At the r2SCAN meta-GGA level, an In atom (neighbours O at 2.06, 2.10, 2.13, 2.18 and 2.21 Å; nearest metal Zn at 3.09 Å; 2.35 Å from the defect) at an O vacancy (charge +1; the missing O was bonded to 2 In, 1 Ga and 1 Zn; nearest metals Zn at 2.2 Å, In at 2.3 Å, In at 2.3 Å, Ga at 2.5 Å and Zn at 3.3 Å) in InGaZnO4 (amorphous) (remark: a learned potential made the glass; the structure isn't a minimum in HSE06; it may ionize in a larger cell; this form is never the stable one in HSE06) shows a s-orbital spin population in the atom's PAW sphere of 0.004 electrons, an atomic p spin population (PAW sphere) of -0.001 electrons and a d component of the site-projected spin magnetisation (PAW sphere) of 0.000 electrons.